First-principles data

Crystal	Space group	Case	Functional	Remark	Result
Cs2RuO2Cl4	#139	-	GGA-PBEsol	-	harmonic mean of the directional hole effective masses 3.346 m_e
Ba5Se4Te	#71	-	PET-OMat-S (machine-learned potential)	-	B0 33 GPa
Sc3S4	#139	-	r²SCAN	-	calculated band gap 0.0 eV
BaSnZr2O6	#44	-	rSCAN	-	average electron effective mass 0.66 m_e
Al7P3As4	#160	-	GGA-PBEsol	-	C13 41.55 GPa; C33 151.5 GPa; C44 36.95 GPa; isotropic Poisson ratio (VRH) 0.272; hardness (Vickers, empirical estimate) 6.349 GPa; longitudinal wave velocity of the polycrystalline aggregate 6.512 km/s
PbB2SnO6	#148	-	AK13	-	average electron effective mass 0.64 m_e
BaAg2SiSe2S2	Fmm2	-	r²SCAN+D3(BJ)	-	formation energy from the elements -1.0 eV per atom
Al2AsSb	#115	-	GAM	-	lowest Γ-point phonon frequency excluding acoustic modes (imaginary reported as negative) 89.99 1/cm
Ti4W	#87	-	r²SCAN	-	volume 17 A^3/atom
Sc2HfPd	P4/mmm	-	GGA-PBEsol	-	C13 76.77 GPa; C33 119.9 GPa; C44 56.73 GPa; intraband plasma frequency ωp (isotropic average) 4.454 eV; intraband plasma energy for polarisation parallel to the basal plane 4.969 eV; intraband plasma energy for polarisation parallel to the c axis 3.181 eV
TiSi2C3	#156	-	GGA-PBEsol	-	formation energy from the elements -0.1 eV per atom
Cu3AlS4	#121	uniaxially strained by +0.75% along [001]	PET-MAD-S 1.6 (machine-learned potential)	without LO-TO splitting	top zone-centre optical mode 428 1/cm
PtNi2Ga3	#123	-	r²SCAN	-	volume 13 A^3/atom
AuAlSiSe4	I-4	-	vdW-DF3-opt1	-	average electron effective mass 0.16 m_e
BaPtTeO6	P312	-	r²SCAN	-	average electron effective mass 1.45 m_e
MoZn	#11	-	AM05	-	volume 14 A^3/atom